Calculated properties

Formula  Space group  System  Functional  Remark  Result
monoclinic Ni3Sb2As2  P21/c, monoclinic  -  HSE06  -  density of states within about 0.4 eV of the Fermi energy 0.363 states/eV per atom
tetragonal Sc2NbPt9  P4/mmm, tetragonal  erbium replacing scandium (Er_Sc), on 1 of 4 sublattice sites  PBEsol  doubtful  density of states within about 0.4 eV of the Fermi energy 0.638 states/eV per atom
CrPt6Cu  Fm-3m  neutral Cr-on-Cu antisite, 32-atom cell  AM05  -  density of states within about 0.4 eV of the Fermi energy 1.138 states/eV per atom; spin polarization around the Fermi energy 34.42 %; maximum atom-resolved spin moment 2.590 μB
orthorhombic TaNb2MoS8  Pmm2, orthorhombic  -  r2SCAN+SOC  -  density of states within about 0.4 eV of the Fermi energy 0.529 states/eV per atom
hexagonal Mg2Sc3Ni3  P63/mcm, hexagonal  -  HSEsol  -  density of states within about 0.4 eV of the Fermi energy 0.610 states/eV per atom
tetragonal La2Ir4CuP3  P-4m2, tetragonal  arsenic replacing phosphorus (As_P) (5-fold site), on 1 of 9 sublattice sites  PBEsol  -  density of states within about 0.4 eV of the Fermi energy 0.424 states/eV per atom
orthorhombic Ca2PtAu  Amm2, orthorhombic  neutral calcium vacancy defect (v_Ca) (next to 3 Au and 4 Pt), 24-atom host supercell  r²SCAN  -  density of states within about 0.4 eV of the Fermi energy 0.322 states/eV per atom
Ca2Rh2Fe2As3P  C2  -  PBEsol  -  density of states within about 0.4 eV of the Fermi energy 0.629 states/eV per atom; formation energy referenced to the I-4m2 phases of CaRhFeP2 and CaRhFeAs2 2.102 meV/atom